monoclinic CeZr₆Sn₁₆TcO₄₈ (C2/m)
functional: PBE0
remark: the magnetic order is undecided
maximum atomic magnetic moment μ_max: 1.89 Bohr magnetons
magnetization: 0.04 T